Simulation summary

rev-vdW-DF2 run on B adatom overlayer on Ir(100), in-plane cell area 1.19 nm² (remark: the surface itself rearranges) finished: average formation energy per adsorbate at a coverage of 15.9 nm⁻², relative to gas-phase BH3 and H2 = -1.79 eV, average formation energy per adsorbate at a coverage of 20.1 nm⁻², relative to gas-phase BH3 and H2 = -1.68 eV, average formation energy per adsorbate at a coverage of 23.5 nm⁻², relative to gas-phase BH3 and H2 = -1.33 eV
r2SCAN+rVV10//rev-vdW-DF2 run on atomic N overlayer on θ-CuAl2(101), Al/Cu-terminated, in-plane cell area 1.41 nm² (remark: not checked against measurements; the surface itself rearranges; may be far too high, as forms that rebuild the surface were set aside) finished: average formation energy per adsorbate with respect to N2 gas, 10.7 adsorbates/nm² = -1.16 eV, average formation energy per adsorbate with respect to N2 gas, 11.4 adsorbates/nm² = -1.11 eV, average formation energy per adsorbate with respect to N2 gas, 12.1 adsorbates/nm² = -1.11 eV
optB88-vdW//rev-vdW-DF2 run on HCOO on Rh(100), in-plane cell area 1.16 nm² finished: coverage-dependent average formation energy per adsorbate, θ = 0.9 nm⁻², relative to H2O, CH4 and H2 in the gas phase = 0.87 eV, coverage-dependent average formation energy per adsorbate, θ = 2.6 nm⁻², relative to H2O, CH4 and H2 in the gas phase = 0.84 eV, coverage-dependent average formation energy per adsorbate, θ = 4.3 nm⁻², relative to H2O, CH4 and H2 in the gas phase = 0.82 eV, coverage-dependent average formation energy per adsorbate, θ = 5.2 nm⁻², relative to H2O, CH4 and H2 in the gas phase = 0.81 eV, coverage-dependent average formation energy per adsorbate, θ = 6.9 nm⁻², relative to H2O, CH4 and H2 in the gas phase = 0.84 eV, coverage-dependent average formation energy per adsorbate, θ = 7.7 nm⁻², relative to H2O, CH4 and H2 in the gas phase = 1.12 eV
RPBE//rev-vdW-DF2 run on adlayer of dmap on Al/Cu-terminated η2-CuAl(001) (axes b < c < a), 1.23 nm² cell, dmap: 1-dimethylamino-2-propoxide (remark: not checked against measurements; may be far too high, as forms that rebuild the surface were set aside) finished: average formation energy per adsorbate at a coverage of 4.1 nm⁻², relative to gas-phase CH4, H2O, NH3 and H2 = 5.86 eV